[optB88-vdW//rev-vdW-DF2] NO adlayer on Al-terminated Ni2Al3(10-11), cell cross-section 1.21 nm^2 (remark: not checked against measurements; the surface itself rearranges): ΔE_ads per adsorbate (mean, 9.9 nm^-2, negative = exothermic) = -3.56 eV, ΔE_ads per adsorbate (mean, 10.8 nm^-2, negative = exothermic) = -3.34 eV